Relaxed structures from a DFT study of As on N's site at the threading edge (a-type) dislocation in AlN (P63mc)

They can include metastable forms and reference structures, such as a clean host or a free molecule. Learned potentials proposed many of the starting structures, and made any amorphous part.

The defect in the dipole's cell (Al340AsN339, charge +1, net moment 1 μB), relaxed in r2SCAN:
680
Lattice="26.4386 0 -0.0002 1.6211 26.9622 -0.0001 0 0 9.9566" pbc="T T T"
Al 23.577 18.874 0.041
As 23.697 21.326 1.679
N 8.991 9.049 1.818
N 23.624 18.908 1.832
N 22.175 0.144 1.903
N 18.891 0.192 1.905
N 25.491 0.254 1.9
N 2.375 0.426 1.898
N 15.576 0.369 1.901
N 5.691 0.599 1.899
N 12.26 0.569 1.9
N 8.976 0.668 1.9
N 20.56 2.813 1.898
N 23.798 2.824 1.897
N 0.637 2.933 1.897
N 17.312 2.899 1.899
N 3.952 3.102 1.898
N 14.012 3.075 1.899
N 7.312 3.305 1.9
N 10.659 3.295 1.901
N 19.005 5.513 1.893
N 22.183 5.474 1.892
N 25.37 5.516 1.893
N 2.16 5.641 1.897
N 15.8 5.632 1.898
N 12.516 5.849 1.905
N 5.458 5.855 1.904
N 8.986 6.239 1.932
N 20.661 8.186 1.883
N 23.723 8.181 1.884
N 17.62 8.28 1.883
N 26.777 8.268 1.883
N 3.342 8.45 1.879
N 14.632 8.459 1.879
N 6.218 8.737 1.854
N 11.762 8.739 1.855
N 22.197 10.884 1.876
N 25.182 10.934 1.877
N 19.219 10.956 1.876
N 1.695 11.102 1.877
N 16.279 11.133 1.877
N 4.599 11.352 1.871
N 13.379 11.368 1.87
N 7.494 11.605 1.855
N 10.487 11.608 1.855
N 20.728 13.62 1.868
N 23.678 13.598 1.87
N 17.812 13.809 1.875
N 26.608 13.753 1.875
N 3.075 13.998 1.877
N 14.905 14.033 1.874
N 5.998 14.218 1.871
N 11.981 14.231 1.869
N 8.99 14.296 1.867
N 22.208 16.257 1.853
N 25.115 16.375 1.866
N 19.325 16.466 1.87
N 1.562 16.644 1.883
N 16.424 16.708 1.876
N 4.494 16.86 1.879
N 13.484 16.886 1.875
N 7.483 16.969 1.875
N 10.494 16.976 1.874
N 20.875 19.094 1.854
N 26.432 19.264 1.889
N 18.015 19.372 1.873
N 2.918 19.493 1.883
N 15.053 19.541 1.879
N 5.933 19.622 1.882
N 12.034 19.643 1.88
N 8.984 19.672 1.881
N 20.031 21.921 1.894
N 27.454 22.032 1.911
N 16.85 22.133 1.892
N 4.223 22.214 1.894
N 7.393 22.312 1.89
N 10.548 22.331 1.889
N 13.697 22.269 1.889
N 22.122 24.436 1.927
N 25.51 24.516 1.923
N 18.739 24.631 1.904
N 2.43 24.719 1.899
N 15.438 24.831 1.897
N 5.72 24.886 1.896
N 8.965 24.973 1.895
N 12.191 24.954 1.895
Al 18.917 2.007 2.477
Al 22.177 1.966 2.477
Al 25.46 2.062 2.476
Al 2.33 2.221 2.477
Al 15.625 2.169 2.477
Al 5.663 2.401 2.477
Al 12.301 2.374 2.477
Al 8.983 2.481 2.476
Al 20.584 4.618 2.478
Al 23.784 4.628 2.478
Al 0.573 4.729 2.478
Al 17.376 4.7 2.478
Al 3.849 4.889 2.48
Al 14.118 4.867 2.48
Al 7.212 5.095 2.499
Al 10.766 5.086 2.5
Al 19.108 7.312 2.48
Al 22.19 7.273 2.48
Al 25.279 7.313 2.481
Al 1.911 7.431 2.483
Al 16.055 7.427 2.482
Al 4.912 7.618 2.484
Al 13.067 7.615 2.483
Al 7.736 7.922 2.49
Al 10.245 7.921 2.49
Al 20.687 9.976 2.479
Al 23.704 9.97 2.479
Al 17.694 10.076 2.479
Al 26.709 10.06 2.48
Al 3.231 10.243 2.478
Al 14.748 10.258 2.476
Al 6.131 10.508 2.473
Al 11.852 10.514 2.472
Al 8.992 10.746 2.471
Al 19.219 12.739 2.476
Al 22.196 12.66 2.477
Al 25.183 12.712 2.479
Al 1.692 12.888 2.478
Al 16.29 12.929 2.475
Al 4.603 13.134 2.477
Al 13.383 13.155 2.474
Al 7.514 13.352 2.477
Al 10.471 13.357 2.476
Al 20.71 15.383 2.474
Al 23.687 15.356 2.476
Al 26.63 15.524 2.479
Al 17.803 15.598 2.474
Al 3.094 15.781 2.48
Al 14.9 15.825 2.475
Al 6.02 15.988 2.479
Al 11.967 16.003 2.477
Al 8.993 16.062 2.477
Al 22.198 17.992 2.476
Al 25.106 18.124 2.486
Al 19.359 18.247 2.469
Al 1.531 18.422 2.485
Al 16.478 18.503 2.475
Al 4.467 18.64 2.481
Al 7.474 18.747 2.478
Al 13.515 18.67 2.476
Al 10.503 18.755 2.476
Al 21.359 20.765 2.538
Al 26.038 20.964 2.534
Al 18.345 21.141 2.468
Al 2.701 21.264 2.471
Al 15.226 21.322 2.472
Al 5.843 21.403 2.475
Al 12.104 21.427 2.473
Al 8.977 21.455 2.475
Al 20.333 23.696 2.476
Al 23.833 23.733 2.524
Al 27.27 23.824 2.475
Al 17.024 23.915 2.473
Al 4.126 23.999 2.475
Al 7.366 24.1 2.475
Al 10.573 24.121 2.474
Al 13.781 24.057 2.473
Al 22.133 26.283 2.476
Al 18.808 26.43 2.477
Al 25.482 26.359 2.468
Al 2.378 26.516 2.475
Al 15.494 26.627 2.475
Al 5.691 26.68 2.475
Al 8.968 26.772 2.474
Al 12.218 26.754 2.474
N 7.704 7.831 4.341
N 10.277 7.828 4.342
N 8.992 10.716 4.327
N 22.196 17.934 4.325
N 19.36 18.219 4.346
N 18.923 2.016 4.389
N 22.179 1.977 4.389
N 25.461 2.089 4.383
N 2.329 2.25 4.386
N 15.627 2.191 4.389
N 5.665 2.427 4.39
N 12.298 2.398 4.392
N 8.983 2.502 4.391
N 20.587 4.626 4.382
N 23.783 4.64 4.381
N 0.569 4.748 4.381
N 17.382 4.71 4.383
N 3.843 4.912 4.386
N 14.124 4.884 4.387
N 7.225 5.126 4.393
N 10.751 5.117 4.394
N 19.114 7.307 4.372
N 22.191 7.272 4.373
N 25.274 7.314 4.372
N 1.896 7.426 4.369
N 16.071 7.415 4.37
N 4.88 7.594 4.362
N 13.099 7.588 4.362
N 20.686 9.966 4.367
N 23.706 9.963 4.368
N 26.713 10.05 4.367
N 17.69 10.059 4.366
N 3.235 10.226 4.365
N 14.744 10.235 4.365
N 6.135 10.481 4.353
N 11.848 10.484 4.353
N 22.196 12.648 4.362
N 19.207 12.719 4.362
N 25.194 12.7 4.364
N 1.705 12.875 4.367
N 16.275 12.906 4.364
N 4.615 13.117 4.363
N 13.368 13.132 4.361
N 7.521 13.333 4.351
N 10.463 13.336 4.35
N 23.696 15.338 4.356
N 20.698 15.358 4.352
N 26.637 15.519 4.365
N 17.789 15.575 4.361
N 3.098 15.772 4.368
N 14.887 15.805 4.365
N 6.025 15.975 4.363
N 11.957 15.988 4.361
N 8.991 16.051 4.36
N 25.079 18.129 4.352
N 1.495 18.432 4.373
N 16.48 18.486 4.368
N 4.454 18.634 4.373
N 7.469 18.742 4.37
N 10.5 18.75 4.368
N 13.514 18.66 4.368
N 21.452 20.753 4.395
N 18.378 21.14 4.384
N 2.672 21.272 4.379
N 15.239 21.324 4.38
N 5.831 21.409 4.38
N 12.107 21.431 4.378
N 8.974 21.46 4.378
N 20.365 23.711 4.399
N 17.037 23.932 4.39
N 27.273 23.851 4.388
N 4.12 24.016 4.388
N 7.363 24.116 4.384
N 10.574 24.134 4.383
N 13.785 24.072 4.385
N 22.155 26.264 4.398
N 18.816 26.449 4.393
N 25.486 26.383 4.378
N 2.377 26.547 4.387
N 15.496 26.65 4.389
N 5.691 26.705 4.387
N 8.968 26.792 4.387
N 12.218 26.774 4.387
N 25.902 21.061 4.467
N 23.907 23.603 4.459
Al 5.447 5.867 4.94
Al 12.529 5.857 4.939
Al 8.988 6.297 4.86
Al 8.991 8.99 4.94
Al 20.886 19.064 4.947
Al 18.887 0.215 4.965
Al 22.178 0.179 4.967
Al 25.507 0.308 4.965
Al 15.571 0.397 4.966
Al 2.386 0.466 4.966
Al 5.697 0.626 4.963
Al 12.257 0.593 4.963
Al 8.977 0.688 4.962
Al 20.559 2.836 4.965
Al 17.31 2.921 4.963
Al 23.801 2.853 4.964
Al 0.642 2.969 4.963
Al 3.956 3.134 4.961
Al 14.011 3.1 4.961
Al 7.314 3.333 4.954
Al 10.658 3.322 4.955
Al 19.008 5.524 4.962
Al 22.183 5.488 4.963
Al 25.368 5.533 4.961
Al 15.809 5.642 4.957
Al 2.153 5.658 4.957
Al 20.661 8.183 4.966
Al 23.723 8.18 4.966
Al 17.622 8.272 4.965
Al 26.776 8.265 4.966
Al 3.337 8.437 4.965
Al 14.638 8.442 4.964
Al 6.223 8.703 4.955
Al 11.758 8.703 4.955
Al 19.21 10.939 4.967
Al 22.196 10.872 4.968
Al 25.189 10.921 4.969
Al 1.706 11.085 4.968
Al 16.268 11.112 4.964
Al 4.614 11.329 4.964
Al 13.366 11.342 4.962
Al 7.507 11.575 4.96
Al 10.476 11.578 4.96
Al 20.715 13.595 4.969
Al 23.682 13.574 4.971
Al 26.622 13.733 4.971
Al 17.794 13.784 4.964
Al 3.094 13.975 4.968
Al 14.887 14.008 4.963
Al 6.015 14.195 4.965
Al 11.967 14.208 4.963
Al 8.992 14.277 4.962
Al 22.195 16.208 4.975
Al 25.116 16.344 4.982
Al 19.308 16.44 4.962
Al 1.572 16.627 4.974
Al 16.411 16.683 4.964
Al 4.507 16.84 4.971
Al 13.473 16.867 4.966
Al 7.489 16.955 4.967
Al 10.491 16.963 4.966
Al 26.386 19.247 4.999
Al 18.029 19.346 4.966
Al 2.907 19.479 4.981
Al 15.058 19.527 4.968
Al 5.932 19.615 4.972
Al 12.036 19.636 4.968
Al 8.985 19.667 4.969
Al 20.082 21.898 4.955
Al 16.864 22.134 4.964
Al 27.503 22.078 4.982
Al 4.228 22.225 4.971
Al 7.396 22.32 4.968
Al 10.551 22.337 4.967
Al 13.701 22.274 4.967
Al 22.091 24.441 4.977
Al 25.595 24.614 4.967
Al 18.736 24.651 4.971
Al 2.456 24.765 4.972
Al 5.73 24.911 4.968
Al 15.437 24.85 4.967
Al 8.97 24.99 4.966
Al 12.192 24.97 4.965
Al 23.565 18.808 5.062
Al 24.373 21.948 5.239
N 6.218 8.738 6.832
N 11.762 8.739 6.833
N 8.991 9.049 6.796
N 4.598 11.354 6.849
N 13.379 11.367 6.848
N 7.493 11.605 6.834
N 10.487 11.608 6.833
N 20.727 13.62 6.847
N 23.678 13.602 6.848
N 5.997 14.219 6.849
N 11.98 14.23 6.847
N 8.99 14.296 6.845
N 22.206 16.259 6.836
N 19.314 16.45 6.845
N 20.838 19.028 6.807
N 23.584 19.047 6.82
N 22.182 0.144 6.886
N 18.897 0.185 6.882
N 25.506 0.28 6.877
N 2.381 0.434 6.876
N 15.578 0.366 6.879
N 5.693 0.601 6.877
N 12.261 0.569 6.878
N 8.976 0.668 6.878
N 20.56 2.813 6.876
N 23.799 2.827 6.876
N 0.642 2.942 6.875
N 17.314 2.896 6.877
N 3.955 3.105 6.876
N 14.013 3.074 6.877
N 7.312 3.306 6.878
N 10.659 3.295 6.879
N 19.005 5.513 6.872
N 22.182 5.475 6.87
N 25.371 5.518 6.872
N 2.162 5.645 6.875
N 15.8 5.631 6.876
N 12.516 5.849 6.883
N 5.459 5.857 6.883
N 8.986 6.239 6.91
N 20.661 8.186 6.862
N 23.723 8.182 6.862
N 17.62 8.28 6.861
N 26.777 8.27 6.862
N 3.342 8.452 6.857
N 14.632 8.458 6.857
N 22.198 10.886 6.854
N 25.182 10.937 6.855
N 19.219 10.955 6.854
N 1.694 11.106 6.856
N 16.278 11.131 6.855
N 17.808 13.803 6.852
N 26.604 13.764 6.855
N 3.073 14.001 6.855
N 14.904 14.032 6.853
N 25.105 16.404 6.853
N 1.559 16.653 6.86
N 16.422 16.706 6.855
N 4.493 16.861 6.857
N 13.482 16.886 6.853
N 7.483 16.969 6.854
N 10.493 16.976 6.852
N 26.422 19.281 6.853
N 18.011 19.367 6.856
N 2.914 19.498 6.866
N 15.05 19.542 6.857
N 5.932 19.622 6.861
N 12.033 19.644 6.858
N 8.983 19.672 6.859
N 20.028 21.919 6.858
N 16.846 22.135 6.865
N 27.528 22.073 6.86
N 4.236 22.218 6.87
N 7.396 22.313 6.868
N 10.548 22.331 6.866
N 13.696 22.27 6.867
N 22.137 24.413 6.886
N 18.746 24.624 6.885
N 25.589 24.603 6.862
N 2.449 24.738 6.879
N 15.438 24.831 6.876
N 5.725 24.889 6.874
N 8.967 24.973 6.873
N 12.192 24.955 6.873
N 24.374 21.946 7.116
Al 8.992 10.746 7.449
Al 22.227 18.011 7.437
Al 25.051 18.189 7.444
Al 26.081 21.026 7.412
Al 23.925 23.782 7.409
Al 18.919 2.003 7.455
Al 22.177 1.968 7.456
Al 25.467 2.076 7.457
Al 2.333 2.227 7.456
Al 15.626 2.168 7.456
Al 5.665 2.403 7.455
Al 12.301 2.373 7.455
Al 8.984 2.481 7.455
Al 20.583 4.618 7.456
Al 23.783 4.631 7.456
Al 0.576 4.734 7.457
Al 17.376 4.699 7.456
Al 3.85 4.892 7.459
Al 14.118 4.866 7.459
Al 7.213 5.096 7.477
Al 10.766 5.086 7.478
Al 19.108 7.312 7.459
Al 22.19 7.273 7.458
Al 25.279 7.315 7.459
Al 1.911 7.434 7.461
Al 16.055 7.426 7.46
Al 4.912 7.619 7.462
Al 13.067 7.615 7.462
Al 7.736 7.922 7.468
Al 10.245 7.921 7.468
Al 20.687 9.977 7.457
Al 23.704 9.972 7.458
Al 17.694 10.075 7.457
Al 26.708 10.062 7.459
Al 3.23 10.245 7.457
Al 14.747 10.257 7.455
Al 6.131 10.51 7.452
Al 11.851 10.513 7.451
Al 19.218 12.738 7.455
Al 22.196 12.662 7.455
Al 25.182 12.716 7.458
Al 1.689 12.895 7.457
Al 16.288 12.926 7.453
Al 4.601 13.136 7.455
Al 13.382 13.155 7.452
Al 7.513 13.352 7.455
Al 10.471 13.357 7.454
Al 20.71 15.385 7.454
Al 23.687 15.363 7.456
Al 26.62 15.543 7.459
Al 17.796 15.589 7.453
Al 3.089 15.786 7.459
Al 14.897 15.824 7.453
Al 6.018 15.988 7.458
Al 11.966 16.003 7.455
Al 8.992 16.062 7.456
Al 19.336 18.215 7.457
Al 1.514 18.433 7.467
Al 16.47 18.501 7.454
Al 4.463 18.641 7.459
Al 7.473 18.747 7.456
Al 13.513 18.67 7.454
Al 10.502 18.755 7.455
Al 21.217 20.664 7.491
Al 18.323 21.138 7.452
Al 2.718 21.273 7.461
Al 15.222 21.323 7.45
Al 5.848 21.403 7.454
Al 12.103 21.427 7.452
Al 8.979 21.455 7.453
Al 20.348 23.69 7.462
Al 27.291 23.848 7.457
Al 17.025 23.915 7.453
Al 4.133 24.003 7.455
Al 7.368 24.101 7.453
Al 10.574 24.121 7.453
Al 13.781 24.058 7.452
Al 22.141 26.27 7.457
Al 18.811 26.426 7.455
Al 25.507 26.387 7.461
Al 2.386 26.529 7.456
Al 15.495 26.626 7.453
Al 5.694 26.683 7.454
Al 8.969 26.772 7.453
Al 12.219 26.754 7.453
Al 24.282 21.868 9.21
N 1.896 7.426 9.348
N 16.071 7.415 9.348
N 4.879 7.594 9.34
N 13.099 7.588 9.341
N 7.704 7.831 9.32
N 10.276 7.828 9.32
N 20.686 9.967 9.345
N 23.706 9.964 9.346
N 17.69 10.06 9.345
N 26.713 10.05 9.346
N 3.235 10.227 9.343
N 14.744 10.236 9.343
N 6.135 10.481 9.331
N 11.848 10.484 9.331
N 8.992 10.716 9.305
N 19.208 12.722 9.34
N 22.197 12.651 9.34
N 25.193 12.702 9.342
N 1.704 12.877 9.344
N 16.276 12.906 9.343
N 4.615 13.117 9.341
N 13.369 13.132 9.339
N 7.521 13.333 9.329
N 10.463 13.336 9.329
N 23.697 15.344 9.335
N 20.702 15.365 9.333
N 26.636 15.525 9.343
N 17.79 15.574 9.341
N 3.098 15.771 9.347
N 14.887 15.805 9.343
N 6.025 15.975 9.341
N 11.957 15.988 9.339
N 8.991 16.051 9.338
N 22.208 17.957 9.301
N 19.362 18.217 9.337
N 25.082 18.152 9.319
N 16.479 18.485 9.345
N 7.47 18.743 9.348
N 10.501 18.75 9.347
N 13.514 18.66 9.347
N 21.396 20.741 9.281
N 26.011 21.037 9.294
N 23.898 23.715 9.317
N 18.922 2.018 9.367
N 22.18 1.978 9.367
N 25.462 2.086 9.366
N 2.329 2.249 9.365
N 15.627 2.191 9.367
N 5.665 2.427 9.369
N 12.298 2.398 9.37
N 8.983 2.502 9.369
N 20.587 4.626 9.36
N 23.784 4.64 9.36
N 0.569 4.747 9.36
N 17.382 4.71 9.361
N 3.842 4.911 9.364
N 14.124 4.884 9.365
N 7.225 5.126 9.371
N 10.751 5.117 9.372
N 19.114 7.308 9.35
N 22.191 7.272 9.351
N 25.274 7.314 9.351
N 1.5 18.429 9.355
N 4.457 18.634 9.351
N 18.369 21.144 9.363
N 2.679 21.279 9.374
N 15.237 21.325 9.358
N 5.833 21.41 9.36
N 12.107 21.431 9.356
N 8.975 21.461 9.356
N 20.376 23.712 9.381
N 27.257 23.849 9.38
N 17.037 23.932 9.368
N 4.119 24.018 9.367
N 7.363 24.116 9.363
N 10.574 24.134 9.361
N 13.785 24.072 9.363
N 22.148 26.272 9.377
N 25.49 26.375 9.38
N 2.376 26.545 9.368
N 18.816 26.45 9.37
N 15.496 26.65 9.367
N 5.691 26.705 9.366
N 8.968 26.792 9.365
N 12.218 26.774 9.366
Al 8.988 6.297 9.838
Al 18.887 0.216 9.942
Al 22.177 0.178 9.941
Al 25.503 0.299 9.945
Al 15.571 0.397 9.943
Al 2.384 0.463 9.944
Al 5.697 0.625 9.942
Al 12.257 0.593 9.942
Al 8.977 0.688 9.94
Al 20.558 2.836 9.942
Al 17.31 2.922 9.941
Al 23.801 2.852 9.942
Al 0.641 2.966 9.942
Al 3.955 3.133 9.939
Al 14.011 3.1 9.939
Al 7.314 3.333 9.933
Al 10.658 3.322 9.933
Al 19.008 5.524 9.94
Al 22.183 5.488 9.941
Al 25.368 5.533 9.94
Al 15.809 5.643 9.935
Al 2.153 5.658 9.936
Al 5.447 5.866 9.918
Al 12.529 5.857 9.918
Al 20.661 8.184 9.944
Al 23.723 8.18 9.944
Al 17.622 8.273 9.943
Al 26.775 8.265 9.944
Al 3.337 8.438 9.943
Al 14.638 8.442 9.943
Al 6.223 8.703 9.933
Al 11.758 8.703 9.933
Al 8.991 8.99 9.919
Al 19.211 10.941 9.945
Al 22.196 10.874 9.946
Al 25.188 10.922 9.947
Al 1.706 11.086 9.945
Al 16.268 11.112 9.943
Al 4.614 11.329 9.942
Al 13.366 11.342 9.94
Al 7.507 11.575 9.938
Al 10.476 11.578 9.938
Al 20.717 13.6 9.946
Al 23.683 13.58 9.949
Al 26.621 13.737 9.947
Al 17.794 13.784 9.944
Al 3.093 13.975 9.946
Al 14.887 14.008 9.942
Al 6.015 14.195 9.944
Al 11.967 14.208 9.942
Al 8.992 14.277 9.941
Al 22.201 16.226 9.946
Al 19.309 16.439 9.945
Al 25.115 16.363 9.946
Al 16.411 16.683 9.943
Al 4.507 16.84 9.949
Al 13.474 16.867 9.945
Al 7.489 16.955 9.945
Al 10.492 16.963 9.944
Al 20.887 19.074 9.935
Al 18.026 19.348 9.945
Al 15.057 19.527 9.948
Al 5.933 19.615 9.95
Al 12.036 19.636 9.947
Al 8.985 19.667 9.947
Al 20.083 21.9 9.938
Al 16.86 22.136 9.948
Al 7.397 22.321 9.947
Al 10.551 22.337 9.945
Al 13.701 22.274 9.946
Al 22.129 24.44 9.941
Al 18.74 24.651 9.947
Al 2.445 24.758 9.948
Al 5.728 24.911 9.946
Al 15.437 24.851 9.945
Al 8.969 24.99 9.944
Al 12.192 24.971 9.944
Al 1.573 16.628 9.952
Al 26.395 19.278 9.953
Al 2.911 19.48 9.955
Al 27.47 22.059 9.951
Al 4.228 22.227 9.952
Al 25.54 24.575 9.953
